Simulation summary

Compound & Space group & Method & Result \\
\hline
potassium holmium yttrium selenide (K₂HoYSe₄) & P2/m & r2SCAN+rVV10 & b-axis electron effective mass 0.48 m_0; electron m* at 4° relative to the a axis 0.49 m_0; electron effective mass in a direction tilted 4 degrees from the perpendicular to the ab plane 0.74 m_0 \\
C₁₂H₁₄N₄NiO₆ & P-1 & r2SCAN+rVV10 & electron m* at 27° relative to the a axis 0.97 m_0; electron effective mass at 17° from [101] 2.3 m_0; me* at 19° from the (010) plane normal 4.4 m_0 \\
Rb₂CaI₂Br₂ & I4/mmm & r2SCAN+rVV10 & in-plane electron effective mass m*ab 0.36 m_0; electron effective mass along the c axis 0.42 m_0 \\
CaVSi2O6 & C2/c & r2SCAN+U & electron effective mass at 19° from [10−1] 0.43 m_0; b-axis electron effective mass 0.48 m_0; electron effective mass at 16° from [101] 0.51 m_0 \\
Nd₆N₃S₄Cl & Pnma & r2SCAN & b-axis electron effective mass 0.90 m_0; electron effective mass along a 2.1 m_0; electron effective mass along the c axis 3.0 m_0 \\
C₁₁H₁₄O₅ & P2₁ & r2SCAN+rVV10 & b-axis electron effective mass 1.2 m_0; effective mass of conduction electrons along a direction inclined 22° to the reciprocal lattice vector a* 3.2 m_0; electron effective mass at 5° from [10−1] 4.2 m_0 \\
TlEu(CO3)2 & C2/c & r2SCAN & b-axis electron effective mass 8.8 m_0; electron m* at 3° relative to the a axis 9.4 m_0; electron effective mass in a direction tilted 3 degrees from the perpendicular to the ab plane 36 m_0 \\
strontium calcium sulfide (Sr₃CaS₄) & P4/mmm & r2SCAN+rVV10 & in-plane electron effective mass m*ab 0.41 m_0; electron effective mass along the c axis 0.44 m_0 \\
rubidium bismuth manganese chloride (RbBiMn₂Cl₈) & P-1 & r2SCAN+U+rVV10 & electron effective mass at 3° from [1−10] 0.97 m_0; electron effective mass at 13° from [111] 5.2 m_0; electron effective mass at 8° from [11−1] 18 m_0 \\
matteuccite (NaHSO₄·H₂O) & - & r2SCAN & electron effective mass at 2° from [10−1] 0.53 m_0; electron mass transverse to that direction 0.56 m_0 \\
sodium neptunium tin selenide (Na₂NpSnSe₄) & P2/m & r2SCAN+rVV10 & b-axis electron effective mass 3.3 m_0; electron effective mass at 11° from the c axis 4.6 m_0; effective mass of conduction electrons along a direction inclined 11° to the reciprocal lattice vector a* 44 m_0 \\
Rb6MgS4 & P63mc & r2SCAN+rVV10 & in-plane electron effective mass m*ab 0.46 m_0; electron effective mass along the c axis 0.49 m_0 \\
strontium calcium selenide (SrCaSe₂) & P4/nmm & r2SCAN+rVV10 & in-plane electron effective mass m*ab 0.38 m_0; electron effective mass along the c axis 0.44 m_0 \\
niobium iridium sulfide (NbIrS₄) & Pmn2₁ & r2SCAN+rVV10 & electron effective mass along a 0.46 m_0; b-axis electron effective mass 5.0 m_0; electron effective mass along the c axis 17 m_0 \\
NaCN₂H & Pbcm & r2SCAN & electron effective mass along a 0.59 m_0; electron effective mass along the c axis 0.62 m_0; b-axis electron effective mass 1.1 m_0 \\
potassium palladium fluoride (K₂PdF₅) & P4/mmm & r2SCAN & in-plane electron effective mass m*ab 4.8 m_0; electron effective mass along the c axis 0.67 m_0 \\
C8H8Br2O6 & P21/c & r2SCAN+rVV10 & b-axis electron effective mass 2.6 m_0; electron effective mass at 20° from the c axis 4.0 m_0; electron effective mass at 10° from [101] 5.2 m_0 \\
copper magnesium zinc oxide (CuMg₃₀ZnO₃₂) & P4/mmm & r2SCAN & in-plane electron effective mass m*ab 40 m_0 \\
CuMgP₂O₇ & P2₁/c & r2SCAN & b-axis electron effective mass 16 m_0 \\
BaFeAtO6 & P312 & r2SCAN+U & in-plane electron effective mass m*ab 0.75 m_0; electron effective mass along the c axis 1.2 m_0 \\
Bi₂O₂S & Pnnm & r2SCAN & electron effective mass along a 0.18 m_0; electron effective mass along the c axis 0.20 m_0; b-axis electron effective mass 0.40 m_0 \\
Cs2VPoSe2 & C2/m & r2SCAN+rVV10 & electron effective mass in a direction tilted 17 degrees from the perpendicular to the ab plane 1.7 m_0; electron m* at 17° relative to the a axis 3.5 m_0; b-axis electron effective mass 7.0 m_0 \\
Ba(O₂)₃ & C2/c & r2SCAN & b-axis electron effective mass 2.2 m_0; electron effective mass along a 6.1 m_0 \\
ScP₂O₇ & P2₁ & r2SCAN & electron m* at 5° relative to the a axis 4.7 m_0; b-axis electron effective mass 19 m_0; electron effective mass in a direction tilted 5 degrees from the perpendicular to the ab plane 40 m_0 \\
silver indium zirconium selenide (AgInZrSe₃) & P2₁/m & r2SCAN+rVV10 & b-axis electron effective mass 0.61 m_0; electron effective mass at 6° from [101] 3.4 m_0; electron effective mass at 12° from [10−1] 20 m_0 \\
lead manganese chloride (Pb₃MnCl₈) & C222 & r2SCAN+U+rVV10 & electron effective mass along the c axis 0.31 m_0; electron effective mass along a 0.38 m_0; b-axis electron effective mass 2.2 m_0 \\
lithium ruthenium fluoride (LiRuF₅) & C2/c & r2SCAN & electron effective mass along the c axis 12 m_0 \\
cesium rubidium silver chloride (Cs₃Rb₂AgCl₆) & C2/m & r2SCAN+rVV10 & effective mass of conduction electrons along a direction inclined 14° to the reciprocal lattice vector a* 0.45 m_0; electron mass transverse to that direction 0.46 m_0 \\
rubidium iridium oxide (Rb₄IrO₄) & C2/m & r2SCAN & electron effective mass at 8° from the c axis 5.6 m_0; effective mass of conduction electrons along a direction inclined 8° to the reciprocal lattice vector a* 17 m_0; b-axis electron effective mass 32 m_0 \\
strontium chromium protactinium sulfide (Sr₂CrPaS₆) & P2₁/c & r2SCAN & b-axis electron effective mass 3.5 m_0; effective mass of conduction electrons along a direction inclined 7° to the reciprocal lattice vector a* 27 m_0; electron effective mass at 7° from the c axis 42 m_0 \\
C₁₂H₁₇Cl₂NO₄ & P-1 & r2SCAN+rVV10 & b-axis electron effective mass 2.4 m_0; electron m* at 14° relative to the a axis 26 m_0 \\
LiCa2IO6 & R-3 & r2SCAN & in-plane electron effective mass m*ab 1.2 m_0; electron effective mass along the c axis 0.69 m_0 \\